Simulation summary

1. calcium aluminum germanide Ca3Al2Ge3 (Pnma): r²SCAN stiffness coefficient c44 55.4 GPa, stiffness coefficient c55 38.9 GPa, stiffness coefficient c66 50.5 GPa
2. KNaAl2O(AsO4)2 (Pnma): r2SCAN shifted to the HSE06 gap direct absorption edge (α = 1 μm⁻¹) 6.27 eV, computed absorption threshold measured from the band-gap energy 0.50 eV, direct absorption edge (α = 10 μm⁻¹) 6.84 eV, α at 589 nm (direct transitions only) 0.00 per μm, ideal solar conversion efficiency of a 0.5 micron thick PV cell without phonon-assisted absorption 0.0 %